Relaxed structures from a DFT study of interstitial S at the 1/2⟨111⟩ 71° mixed dislocation in Ta (Im-3m)

They can include metastable forms and reference structures, such as a clean host or a free molecule. Learned potentials proposed many of the starting structures, and made any amorphous part.

The defect in the dipole's cell (STa414), relaxed in PBEsol with the first 222 atoms held:
415
Lattice="30.8487 0 -0.4737 1.2608 27.9065 0.4453 0 0 8.5265" pbc="T T T"
Ta 18.21 3.347 -0.18
Ta 30.353 10.195 -0.191
Ta 22.396 5.496 -0.124
Ta 30.56 5.538 -0.113
Ta 26.447 7.771 -0.126
Ta 18.468 7.927 -0.065
Ta 22.48 10.155 -0.084
Ta 14.782 10.532 0.032
Ta 18.66 12.712 -0.027
Ta 14.874 15.332 0.028
Ta 7.152 10.682 0.148
Ta 10.999 13.112 0.087
Ta 7.092 15.407 0.147
Ta 3.541 8.005 0.234
Ta 10.897 8.396 0.165
Ta 3.28 12.8 0.208
Ta 4.018 3.467 0.433
Ta 8.194 5.916 0.442
Ta 8.321 1.388 0.553
Ta 12.544 3.618 0.685
Ta 25.112 5.465 0.83
Ta 16.938 5.655 0.817
Ta 29.119 7.811 0.797
Ta 25.105 10.104 0.831
Ta 21.11 7.844 0.857
Ta 17.312 10.373 0.935
Ta 13.34 8.198 1.018
Ta 13.573 13.009 0.996
Ta 13.613 17.757 0.997
Ta 9.647 20.142 1.04
Ta 13.698 22.417 1.038
Ta 9.606 24.735 1.019
Ta 6.077 8.172 1.098
Ta 9.707 10.812 1.052
Ta 5.829 12.969 1.112
Ta 9.69 15.467 1.05
Ta 13.751 26.983 1.077
Ta 2.086 10.318 1.183
Ta 2.459 5.63 1.303
Ta 6.875 3.611 1.431
Ta 11.108 1.388 1.567
Ta 15.388 3.482 1.689
Ta 11.217 5.923 1.664
Ta 27.736 10.117 1.745
Ta 27.831 5.48 1.782
Ta 19.676 5.563 1.765
Ta 23.771 7.785 1.788
Ta 19.88 10.25 1.843
Ta 15.867 8.04 1.885
Ta 8.526 8.387 1.937
Ta 16.119 12.861 1.906
Ta 8.203 26.988 1.936
Ta 12.26 10.707 1.957
Ta 8.401 13.1 2.016
Ta 12.291 15.434 1.957
Ta 8.356 17.796 2.011
Ta 12.322 20.127 1.968
Ta 8.263 22.433 1.974
Ta 12.353 24.729 1.994
Ta 4.626 10.489 2.079
Ta 0.925 7.888 2.187
Ta 1.184 3.33 2.306
Ta 5.258 5.752 2.266
Ta 5.515 1.293 2.397
Ta 9.711 3.66 2.478
Ta 13.907 1.295 2.568
Ta 18.21 3.347 2.662
Ta 22.396 5.496 2.718
Ta 30.56 5.538 2.73
Ta 14.147 5.773 2.69
Ta 26.447 7.771 2.716
Ta 30.353 10.195 2.651
Ta 18.468 7.927 2.778
Ta 22.48 10.155 2.758
Ta 18.66 12.712 2.816
Ta 14.782 10.532 2.874
Ta 10.998 13.112 2.929
Ta 14.874 15.332 2.871
Ta 10.988 17.809 2.925
Ta 14.983 20.069 2.899
Ta 10.982 22.448 2.926
Ta 6.848 24.683 2.892
Ta 10.978 27.022 2.926
Ta 10.897 8.396 3.007
Ta 7.152 10.682 2.99
Ta 7.092 15.407 2.989
Ta 6.974 20.103 2.959
Ta 15.106 24.668 2.965
Ta 3.541 8.005 3.076
Ta 3.28 12.8 3.051
Ta 4.018 3.467 3.275
Ta 8.194 5.916 3.284
Ta 8.321 1.388 3.396
Ta 12.544 3.618 3.527
Ta 29.119 7.81 3.639
Ta 25.112 5.465 3.672
Ta 16.938 5.655 3.659
Ta 21.11 7.844 3.699
Ta 25.105 10.104 3.673
Ta 17.312 10.373 3.777
Ta 13.573 13.009 3.838
Ta 13.613 17.757 3.839
Ta 6.078 8.172 3.94
Ta 13.341 8.199 3.86
Ta 9.707 10.812 3.894
Ta 9.69 15.466 3.893
Ta 9.647 20.142 3.882
Ta 13.698 22.417 3.88
Ta 9.606 24.735 3.861
Ta 13.751 26.983 3.919
Ta 2.086 10.318 4.026
Ta 5.829 12.969 3.954
Ta 2.459 5.63 4.145
Ta 6.875 3.611 4.273
Ta 11.108 1.388 4.409
Ta 15.388 3.482 4.531
Ta 11.216 5.923 4.506
Ta 27.831 5.48 4.624
Ta 19.676 5.563 4.607
Ta 23.771 7.785 4.63
Ta 27.736 10.117 4.587
Ta 15.867 8.04 4.727
Ta 19.88 10.25 4.685
Ta 16.119 12.861 4.748
Ta 8.527 8.387 4.779
Ta 12.26 10.707 4.799
Ta 12.291 15.434 4.799
Ta 12.322 20.127 4.81
Ta 8.263 22.433 4.816
Ta 12.353 24.729 4.836
Ta 8.203 26.988 4.778
Ta 4.626 10.489 4.921
Ta 8.401 13.1 4.858
Ta 8.356 17.796 4.853
Ta 0.925 7.888 5.029
Ta 1.184 3.33 5.148
Ta 5.258 5.752 5.108
Ta 5.515 1.293 5.239
Ta 9.711 3.66 5.32
Ta 13.907 1.295 5.41
Ta 18.21 3.347 5.504
Ta 14.147 5.773 5.532
Ta 30.353 10.195 5.493
Ta 22.396 5.496 5.561
Ta 30.56 5.538 5.572
Ta 26.447 7.771 5.558
Ta 18.468 7.927 5.62
Ta 22.48 10.155 5.601
Ta 14.782 10.532 5.716
Ta 18.66 12.712 5.658
Ta 14.874 15.332 5.713
Ta 14.984 20.069 5.741
Ta 6.848 24.683 5.734
Ta 10.897 8.396 5.849
Ta 7.152 10.682 5.833
Ta 10.999 13.113 5.771
Ta 7.092 15.407 5.831
Ta 10.988 17.809 5.767
Ta 6.974 20.103 5.801
Ta 10.982 22.448 5.768
Ta 15.106 24.668 5.807
Ta 10.978 27.022 5.768
Ta 3.541 8.005 5.918
Ta 3.28 12.8 5.893
Ta 4.018 3.467 6.117
Ta 8.194 5.916 6.127
Ta 8.321 1.388 6.238
Ta 12.544 3.618 6.369
Ta 25.112 5.465 6.514
Ta 16.938 5.655 6.501
Ta 21.11 7.843 6.541
Ta 29.119 7.811 6.482
Ta 25.105 10.104 6.515
Ta 17.312 10.373 6.619
Ta 13.341 8.198 6.702
Ta 9.707 10.812 6.736
Ta 13.573 13.009 6.68
Ta 9.69 15.467 6.735
Ta 13.613 17.757 6.681
Ta 9.647 20.142 6.724
Ta 13.698 22.417 6.722
Ta 9.606 24.735 6.703
Ta 6.077 8.172 6.782
Ta 5.829 12.969 6.796
Ta 13.751 26.983 6.761
Ta 2.086 10.318 6.868
Ta 2.459 5.63 6.987
Ta 6.875 3.611 7.115
Ta 11.108 1.388 7.251
Ta 11.217 5.923 7.347
Ta 15.388 3.482 7.373
Ta 19.676 5.563 7.45
Ta 27.736 10.117 7.43
Ta 27.831 5.48 7.467
Ta 23.771 7.785 7.473
Ta 19.88 10.25 7.527
Ta 15.867 8.04 7.57
Ta 8.527 8.387 7.621
Ta 12.26 10.707 7.641
Ta 16.119 12.861 7.591
Ta 12.291 15.434 7.642
Ta 8.203 26.988 7.62
Ta 8.401 13.1 7.7
Ta 8.356 17.796 7.695
Ta 12.322 20.127 7.653
Ta 8.263 22.433 7.659
Ta 12.353 24.729 7.678
Ta 4.626 10.49 7.763
Ta 0.925 7.888 7.871
Ta 1.184 3.33 7.99
Ta 5.258 5.752 7.95
Ta 5.515 1.293 8.081
Ta 9.712 3.66 8.162
Ta 13.907 1.295 8.252
Ta 14.147 5.772 8.374
Ta 10.988 17.809 8.61
Ta 6.974 20.103 8.643
Ta 14.983 20.069 8.584
Ta 10.982 22.448 8.611
Ta 6.848 24.683 8.577
Ta 15.106 24.668 8.65
Ta 10.978 27.022 8.611
Ta 22.356 0.923 -0.158
Ta 30.263 14.933 -0.213
Ta 26.487 3.177 -0.106
Ta 26.401 12.445 -0.136
Ta 22.518 14.893 -0.067
Ta 30.692 1.032 -0.041
Ta 19.111 22.264 0.115
Ta 28.426 22.027 0.233
Ta 19.341 26.773 0.213
Ta 23.506 24.306 0.269
Ta 27.762 26.513 0.364
Ta 16.725 1.171 0.714
Ta 28.956 17.202 0.737
Ta 25.115 0.884 0.829
Ta 20.991 3.247 0.792
Ta 28.999 12.502 0.762
Ta 25.095 14.796 0.833
Ta 25.141 19.458 0.822
Ta 29.241 3.233 0.864
Ta 21.218 12.574 0.893
Ta 17.428 15.192 0.948
Ta 21.293 17.365 0.913
Ta 1.299 24.484 0.931
Ta 5.415 26.902 0.949
Ta 17.604 19.974 0.991
Ta 5.549 22.376 1.023
Ta 5.747 17.713 1.098
Ta 1.751 19.899 1.113
Ta 21.786 22.146 1.083
Ta 17.859 24.584 1.105
Ta 1.968 15.105 1.166
Ta 22.174 26.627 1.202
S 26.384 21.613 1.283
Ta 26.381 24.158 1.279
Ta 30.591 26.63 1.348
Ta 2.683 1.167 1.412
Ta 30.994 22.17 1.474
Ta 31.484 17.41 1.648
Ta 19.551 1.038 1.696
Ta 27.689 14.809 1.735
Ta 27.625 19.463 1.749
Ta 27.877 0.918 1.816
Ta 23.741 3.182 1.764
Ta 23.803 12.474 1.805
Ta 23.818 17.178 1.829
Ta 19.968 15.041 1.863
Ta 16.205 17.656 1.921
Ta 20.177 19.861 1.914
Ta 4.085 24.602 1.915
Ta 4.339 20.015 2.031
Ta 16.402 22.35 1.995
Ta 0.729 12.63 2.141
Ta 4.519 15.271 2.075
Ta 20.634 24.467 2.093
Ta 16.53 26.894 2.068
Ta 24.994 26.513 2.187
Ta 24.344 22.016 2.339
Ta 29.263 24.315 2.286
Ta 30.264 14.934 2.63
Ta 30.054 19.743 2.595
Ta 22.352 0.928 2.68
Ta 26.484 3.174 2.736
Ta 26.403 12.445 2.706
Ta 26.389 17.112 2.707
Ta 30.687 1.027 2.799
Ta 22.52 14.892 2.776
Ta 18.766 17.527 2.841
Ta 22.679 19.663 2.813
Ta 2.59 26.78 2.808
Ta 2.83 22.291 2.91
Ta 3.169 17.583 3.028
Ta 19.103 22.263 2.962
Ta 23.448 24.384 3.144
Ta 19.336 26.772 3.053
Ta 27.756 26.504 3.187
Ta 28.028 22.013 3.272
Ta 16.724 1.171 3.558
Ta 20.992 3.245 3.633
Ta 29 12.503 3.605
Ta 28.948 17.223 3.582
Ta 25.115 0.875 3.671
Ta 29.24 3.229 3.706
Ta 21.218 12.575 3.735
Ta 25.098 14.798 3.678
Ta 25.154 19.501 3.662
Ta 17.429 15.193 3.79
Ta 21.297 17.364 3.761
Ta 17.605 19.977 3.838
Ta 1.262 24.478 3.772
Ta 5.414 26.901 3.791
Ta 5.744 17.714 3.941
Ta 5.544 22.375 3.866
Ta 17.854 24.58 3.946
Ta 1.964 15.11 4.008
Ta 1.723 19.902 3.956
Ta 21.848 22.147 3.962
Ta 26.363 24.228 4.128
Ta 22.162 26.644 4.053
Ta 30.577 26.629 4.183
Ta 2.681 1.162 4.253
Ta 30.888 22.177 4.298
Ta 19.549 1.04 4.541
Ta 31.473 17.417 4.487
Ta 23.743 3.182 4.606
Ta 23.802 12.475 4.647
Ta 27.687 14.814 4.577
Ta 27.572 19.514 4.598
Ta 27.882 0.925 4.658
Ta 19.973 15.044 4.705
Ta 23.826 17.196 4.676
Ta 16.207 17.656 4.764
Ta 20.198 19.859 4.76
Ta 16.408 22.349 4.838
Ta 4.081 24.595 4.759
Ta 4.517 15.273 4.918
Ta 4.328 20.02 4.872
Ta 20.656 24.457 4.942
Ta 16.53 26.894 4.911
Ta 0.728 12.633 4.983
Ta 24.987 26.516 5.041
Ta 24.84 22 5.054
Ta 29.25 24.312 5.114
Ta 30.028 19.743 5.429
Ta 22.35 0.93 5.526
Ta 26.402 12.447 5.548
Ta 30.26 14.939 5.469
Ta 26.385 17.113 5.548
Ta 30.693 1.034 5.64
Ta 26.486 3.177 5.579
Ta 22.522 14.898 5.62
Ta 2.583 26.772 5.649
Ta 18.774 17.531 5.683
Ta 22.737 19.715 5.653
Ta 2.813 22.288 5.754
Ta 19.129 22.26 5.798
Ta 3.163 17.588 5.87
Ta 19.348 26.765 5.898
Ta 27.947 22.013 6.041
Ta 23.521 24.302 5.969
Ta 27.771 26.517 6.036
Ta 16.728 1.167 6.399
Ta 28.999 12.503 6.447
Ta 28.945 17.223 6.417
Ta 25.115 0.875 6.515
Ta 20.993 3.243 6.476
Ta 29.24 3.231 6.55
Ta 25.097 14.8 6.519
Ta 25.183 19.5 6.5
Ta 21.219 12.578 6.578
Ta 17.43 15.194 6.632
Ta 21.303 17.372 6.6
Ta 1.276 24.472 6.609
Ta 5.415 26.902 6.632
Ta 17.615 19.979 6.676
Ta 5.543 22.375 6.707
Ta 5.745 17.713 6.782
Ta 1.73 19.896 6.794
Ta 21.895 22.154 6.786
Ta 17.863 24.577 6.786
Ta 1.963 15.108 6.851
Ta 22.189 26.625 6.893
Ta 26.403 24.229 6.956
Ta 30.604 26.648 7.022
Ta 2.684 1.166 7.095
Ta 30.931 22.169 7.125
Ta 31.478 17.41 7.326
Ta 19.555 1.033 7.382
Ta 23.744 3.179 7.447
Ta 27.686 14.812 7.418
Ta 27.601 19.514 7.436
Ta 27.881 0.923 7.504
Ta 23.802 12.476 7.488
Ta 19.972 15.045 7.548
Ta 23.824 17.197 7.512
Ta 16.208 17.657 7.604
Ta 20.207 19.865 7.599
Ta 4.09 24.599 7.6
Ta 4.337 20.017 7.711
Ta 16.407 22.349 7.678
Ta 0.728 12.631 7.824
Ta 4.518 15.272 7.759
Ta 24.755 22.004 7.819
Ta 20.671 24.462 7.778
Ta 16.531 26.893 7.752
Ta 29.322 24.392 7.937
Ta 25 26.502 7.89
Ta 30.086 19.694 8.269
Ta 26.383 17.114 8.39
Ta 18.768 17.526 8.525
Ta 22.715 19.714 8.49
Ta 2.595 26.779 8.493
Ta 2.837 22.29 8.589
Ta 3.171 17.583 8.712

The defect in the dipole's cell (STa414), relaxed in PBEsol with the first 222 atoms held:
415
Lattice="30.8487 0 -0.4737 1.2608 27.9065 0.4453 0 0 8.5265" pbc="T T T"
Ta 18.21 3.347 -0.18
Ta 30.353 10.195 -0.191
Ta 22.396 5.496 -0.124
Ta 30.56 5.538 -0.113
Ta 26.447 7.771 -0.126
Ta 18.468 7.927 -0.065
Ta 22.48 10.155 -0.084
Ta 14.782 10.532 0.032
Ta 18.66 12.712 -0.027
Ta 14.874 15.332 0.028
Ta 7.152 10.682 0.148
Ta 10.999 13.112 0.087
Ta 7.092 15.407 0.147
Ta 3.541 8.005 0.234
Ta 10.897 8.396 0.165
Ta 3.28 12.8 0.208
Ta 4.018 3.467 0.433
Ta 8.194 5.916 0.442
Ta 8.321 1.388 0.553
Ta 12.544 3.618 0.685
Ta 25.112 5.465 0.83
Ta 16.938 5.655 0.817
Ta 29.119 7.811 0.797
Ta 25.105 10.104 0.831
Ta 21.11 7.844 0.857
Ta 17.312 10.373 0.935
Ta 13.34 8.198 1.018
Ta 13.573 13.009 0.996
Ta 13.613 17.757 0.997
Ta 9.647 20.142 1.04
Ta 13.698 22.417 1.038
Ta 9.606 24.735 1.019
Ta 6.077 8.172 1.098
Ta 9.707 10.812 1.052
Ta 5.829 12.969 1.112
Ta 9.69 15.467 1.05
Ta 13.751 26.983 1.077
Ta 2.086 10.318 1.183
Ta 2.459 5.63 1.303
Ta 6.875 3.611 1.431
Ta 11.108 1.388 1.567
Ta 15.388 3.482 1.689
Ta 11.217 5.923 1.664
Ta 27.736 10.117 1.745
Ta 27.831 5.48 1.782
Ta 19.676 5.563 1.765
Ta 23.771 7.785 1.788
Ta 19.88 10.25 1.843
Ta 15.867 8.04 1.885
Ta 8.526 8.387 1.937
Ta 16.119 12.861 1.906
Ta 8.203 26.988 1.936
Ta 12.26 10.707 1.957
Ta 8.401 13.1 2.016
Ta 12.291 15.434 1.957
Ta 8.356 17.796 2.011
Ta 12.322 20.127 1.968
Ta 8.263 22.433 1.974
Ta 12.353 24.729 1.994
Ta 4.626 10.489 2.079
Ta 0.925 7.888 2.187
Ta 1.184 3.33 2.306
Ta 5.258 5.752 2.266
Ta 5.515 1.293 2.397
Ta 9.711 3.66 2.478
Ta 13.907 1.295 2.568
Ta 18.21 3.347 2.662
Ta 22.396 5.496 2.718
Ta 30.56 5.538 2.73
Ta 14.147 5.773 2.69
Ta 26.447 7.771 2.716
Ta 30.353 10.195 2.651
Ta 18.468 7.927 2.778
Ta 22.48 10.155 2.758
Ta 18.66 12.712 2.816
Ta 14.782 10.532 2.874
Ta 10.998 13.112 2.929
Ta 14.874 15.332 2.871
Ta 10.988 17.809 2.925
Ta 14.983 20.069 2.899
Ta 10.982 22.448 2.926
Ta 6.848 24.683 2.892
Ta 10.978 27.022 2.926
Ta 10.897 8.396 3.007
Ta 7.152 10.682 2.99
Ta 7.092 15.407 2.989
Ta 6.974 20.103 2.959
Ta 15.106 24.668 2.965
Ta 3.541 8.005 3.076
Ta 3.28 12.8 3.051
Ta 4.018 3.467 3.275
Ta 8.194 5.916 3.284
Ta 8.321 1.388 3.396
Ta 12.544 3.618 3.527
Ta 29.119 7.81 3.639
Ta 25.112 5.465 3.672
Ta 16.938 5.655 3.659
Ta 21.11 7.844 3.699
Ta 25.105 10.104 3.673
Ta 17.312 10.373 3.777
Ta 13.573 13.009 3.838
Ta 13.613 17.757 3.839
Ta 6.078 8.172 3.94
Ta 13.341 8.199 3.86
Ta 9.707 10.812 3.894
Ta 9.69 15.466 3.893
Ta 9.647 20.142 3.882
Ta 13.698 22.417 3.88
Ta 9.606 24.735 3.861
Ta 13.751 26.983 3.919
Ta 2.086 10.318 4.026
Ta 5.829 12.969 3.954
Ta 2.459 5.63 4.145
Ta 6.875 3.611 4.273
Ta 11.108 1.388 4.409
Ta 15.388 3.482 4.531
Ta 11.216 5.923 4.506
Ta 27.831 5.48 4.624
Ta 19.676 5.563 4.607
Ta 23.771 7.785 4.63
Ta 27.736 10.117 4.587
Ta 15.867 8.04 4.727
Ta 19.88 10.25 4.685
Ta 16.119 12.861 4.748
Ta 8.527 8.387 4.779
Ta 12.26 10.707 4.799
Ta 12.291 15.434 4.799
Ta 12.322 20.127 4.81
Ta 8.263 22.433 4.816
Ta 12.353 24.729 4.836
Ta 8.203 26.988 4.778
Ta 4.626 10.489 4.921
Ta 8.401 13.1 4.858
Ta 8.356 17.796 4.853
Ta 0.925 7.888 5.029
Ta 1.184 3.33 5.148
Ta 5.258 5.752 5.108
Ta 5.515 1.293 5.239
Ta 9.711 3.66 5.32
Ta 13.907 1.295 5.41
Ta 18.21 3.347 5.504
Ta 14.147 5.773 5.532
Ta 30.353 10.195 5.493
Ta 22.396 5.496 5.561
Ta 30.56 5.538 5.572
Ta 26.447 7.771 5.558
Ta 18.468 7.927 5.62
Ta 22.48 10.155 5.601
Ta 14.782 10.532 5.716
Ta 18.66 12.712 5.658
Ta 14.874 15.332 5.713
Ta 14.984 20.069 5.741
Ta 6.848 24.683 5.734
Ta 10.897 8.396 5.849
Ta 7.152 10.682 5.833
Ta 10.999 13.113 5.771
Ta 7.092 15.407 5.831
Ta 10.988 17.809 5.767
Ta 6.974 20.103 5.801
Ta 10.982 22.448 5.768
Ta 15.106 24.668 5.807
Ta 10.978 27.022 5.768
Ta 3.541 8.005 5.918
Ta 3.28 12.8 5.893
Ta 4.018 3.467 6.117
Ta 8.194 5.916 6.127
Ta 8.321 1.388 6.238
Ta 12.544 3.618 6.369
Ta 25.112 5.465 6.514
Ta 16.938 5.655 6.501
Ta 21.11 7.843 6.541
Ta 29.119 7.811 6.482
Ta 25.105 10.104 6.515
Ta 17.312 10.373 6.619
Ta 13.341 8.198 6.702
Ta 9.707 10.812 6.736
Ta 13.573 13.009 6.68
Ta 9.69 15.467 6.735
Ta 13.613 17.757 6.681
Ta 9.647 20.142 6.724
Ta 13.698 22.417 6.722
Ta 9.606 24.735 6.703
Ta 6.077 8.172 6.782
Ta 5.829 12.969 6.796
Ta 13.751 26.983 6.761
Ta 2.086 10.318 6.868
Ta 2.459 5.63 6.987
Ta 6.875 3.611 7.115
Ta 11.108 1.388 7.251
Ta 11.217 5.923 7.347
Ta 15.388 3.482 7.373
Ta 19.676 5.563 7.45
Ta 27.736 10.117 7.43
Ta 27.831 5.48 7.467
Ta 23.771 7.785 7.473
Ta 19.88 10.25 7.527
Ta 15.867 8.04 7.57
Ta 8.527 8.387 7.621
Ta 12.26 10.707 7.641
Ta 16.119 12.861 7.591
Ta 12.291 15.434 7.642
Ta 8.203 26.988 7.62
Ta 8.401 13.1 7.7
Ta 8.356 17.796 7.695
Ta 12.322 20.127 7.653
Ta 8.263 22.433 7.659
Ta 12.353 24.729 7.678
Ta 4.626 10.49 7.763
Ta 0.925 7.888 7.871
Ta 1.184 3.33 7.99
Ta 5.258 5.752 7.95
Ta 5.515 1.293 8.081
Ta 9.712 3.66 8.162
Ta 13.907 1.295 8.252
Ta 14.147 5.772 8.374
Ta 10.988 17.809 8.61
Ta 6.974 20.103 8.643
Ta 14.983 20.069 8.584
Ta 10.982 22.448 8.611
Ta 6.848 24.683 8.577
Ta 15.106 24.668 8.65
Ta 10.978 27.022 8.611
Ta 22.35 0.932 -0.172
Ta 30.269 14.928 -0.206
Ta 26.486 3.175 -0.104
Ta 26.401 12.445 -0.139
Ta 22.521 14.907 -0.071
Ta 30.686 1.026 -0.036
Ta 19.088 22.267 0.08
Ta 23.481 24.335 0.194
Ta 19.336 26.776 0.194
Ta 27.763 26.508 0.372
Ta 27.984 21.97 0.534
Ta 16.726 1.172 0.709
Ta 28.972 17.168 0.732
Ta 25.118 0.879 0.829
Ta 20.992 3.245 0.789
Ta 29.001 12.498 0.767
Ta 25.095 14.791 0.828
Ta 25.246 19.589 0.807
Ta 29.241 3.23 0.867
Ta 21.217 12.579 0.888
Ta 17.43 15.195 0.942
Ta 21.304 17.378 0.891
Ta 17.6 19.977 0.975
Ta 21.738 22.155 0.998
Ta 5.546 22.374 1.034
Ta 1.275 24.467 0.971
Ta 5.414 26.901 0.954
Ta 5.745 17.713 1.103
Ta 1.735 19.901 1.139
Ta 17.851 24.589 1.089
Ta 1.969 15.112 1.177
Ta 22.164 26.642 1.173
Ta 26.347 24.231 1.266
Ta 2.681 1.165 1.414
Ta 30.592 26.627 1.366
Ta 30.936 22.17 1.511
Ta 19.552 1.036 1.687
Ta 27.691 14.793 1.737
Ta 31.485 17.415 1.671
Ta 27.882 0.915 1.828
Ta 23.743 3.179 1.761
Ta 23.799 12.472 1.801
Ta 23.83 17.213 1.793
Ta 27.692 19.354 1.774
Ta 19.969 15.043 1.855
Ta 16.208 17.658 1.914
Ta 20.176 19.857 1.882
Ta 24.321 22.034 1.922
Ta 4.092 24.598 1.932
Ta 4.34 20.016 2.042
Ta 16.399 22.35 1.985
Ta 0.729 12.633 2.146
Ta 4.519 15.271 2.079
Ta 20.634 24.474 2.057
Ta 16.527 26.895 2.061
Ta 24.994 26.501 2.167
Ta 29.284 24.337 2.326
Ta 30.265 14.938 2.645
Ta 22.351 0.921 2.67
Ta 26.486 3.174 2.738
Ta 26.402 12.442 2.707
Ta 26.386 17.056 2.707
Ta 22.674 19.7 2.747
Ta 30.096 19.726 2.656
S 26.382 21.225 2.726
Ta 30.69 1.029 2.809
Ta 22.517 14.897 2.762
Ta 18.769 17.525 2.83
Ta 2.593 26.775 2.824
Ta 2.841 22.29 2.934
Ta 19.098 22.264 2.934
Ta 3.17 17.581 3.039
Ta 19.337 26.768 3.037
Ta 23.483 24.33 3.067
Ta 27.762 26.501 3.221
Ta 28.456 22.043 3.483
Ta 16.726 1.169 3.553
Ta 20.992 3.244 3.63
Ta 29.003 12.5 3.609
Ta 28.943 17.238 3.619
Ta 25.072 19.342 3.642
Ta 25.112 0.879 3.668
Ta 29.24 3.231 3.708
Ta 21.217 12.577 3.731
Ta 25.093 14.779 3.676
Ta 21.293 17.372 3.734
Ta 17.428 15.192 3.786
Ta 17.604 19.975 3.823
Ta 1.297 24.489 3.808
Ta 5.417 26.903 3.797
Ta 5.745 17.714 3.947
Ta 21.842 22.149 3.889
Ta 5.552 22.376 3.875
Ta 17.851 24.58 3.929
Ta 1.968 15.106 4.018
Ta 1.754 19.893 3.989
Ta 22.172 26.626 4.021
Ta 26.414 24.229 4.123
Ta 30.601 26.644 4.215
Ta 2.682 1.167 4.258
Ta 31.042 22.176 4.4
Ta 19.556 1.034 4.531
Ta 31.474 17.421 4.515
Ta 23.742 3.181 4.603
Ta 23.801 12.47 4.643
Ta 27.689 14.805 4.584
Ta 27.518 19.598 4.61
Ta 27.882 0.927 4.67
Ta 19.968 15.049 4.695
Ta 23.8 17.141 4.679
Ta 20.195 19.864 4.732
Ta 16.207 17.656 4.758
Ta 16.405 22.348 4.827
Ta 4.092 24.607 4.772
Ta 4.517 15.273 4.923
Ta 4.343 20.018 4.889
Ta 24.785 21.96 4.875
Ta 20.655 24.452 4.893
Ta 16.532 26.893 4.905
Ta 0.729 12.635 4.988
Ta 24.993 26.507 5.015
Ta 29.285 24.344 5.199
Ta 22.352 0.925 5.511
Ta 30.26 14.949 5.478
Ta 26.399 17.121 5.547
Ta 30.003 19.757 5.481
Ta 26.487 3.176 5.58
Ta 26.404 12.444 5.551
Ta 22.513 14.887 5.613
Ta 22.734 19.727 5.602
Ta 30.688 1.03 5.651
Ta 18.774 17.533 5.672
Ta 2.593 26.782 5.667
Ta 2.852 22.294 5.788
Ta 19.121 22.264 5.766
Ta 3.162 17.59 5.886
Ta 23.523 24.275 5.892
Ta 19.348 26.764 5.88
Ta 27.763 26.518 6.057
Ta 28.054 22.025 6.261
Ta 16.727 1.169 6.393
Ta 28.944 17.235 6.444
Ta 25.115 0.881 6.512
Ta 20.99 3.244 6.472
Ta 29.001 12.508 6.45
Ta 25.099 14.8 6.517
Ta 25.182 19.502 6.465
Ta 29.242 3.23 6.552
Ta 21.216 12.575 6.575
Ta 17.432 15.195 6.628
Ta 21.309 17.388 6.58
Ta 5.414 26.903 6.64
Ta 17.618 19.98 6.664
Ta 21.873 22.155 6.71
Ta 5.551 22.375 6.72
Ta 1.274 24.481 6.659
Ta 5.742 17.714 6.789
Ta 1.711 19.91 6.827
Ta 17.859 24.58 6.77
Ta 1.961 15.114 6.86
Ta 22.188 26.622 6.858
Ta 26.38 24.239 6.959
Ta 2.68 1.165 7.101
Ta 30.576 26.625 7.057
Ta 30.909 22.175 7.217
Ta 19.553 1.037 7.371
Ta 23.741 3.182 7.445
Ta 27.685 14.815 7.422
Ta 31.468 17.431 7.352
Ta 27.88 0.92 7.513
Ta 23.8 12.48 7.487
Ta 19.976 15.051 7.539
Ta 23.828 17.209 7.494
Ta 27.579 19.514 7.477
Ta 16.211 17.657 7.599
Ta 20.221 19.875 7.571
Ta 4.084 24.598 7.618
Ta 4.326 20.02 7.728
Ta 24.725 22.017 7.674
Ta 16.4 22.349 7.667
Ta 20.656 24.466 7.731
Ta 16.53 26.896 7.745
Ta 0.73 12.63 7.828
Ta 4.516 15.274 7.764
Ta 24.993 26.518 7.858
Ta 29.244 24.28 8.029
Ta 30.032 19.756 8.328
Ta 26.373 17.122 8.395
Ta 22.768 19.73 8.45
Ta 18.777 17.533 8.51
Ta 2.581 26.77 8.507
Ta 2.821 22.29 8.629
Ta 3.164 17.589 8.724
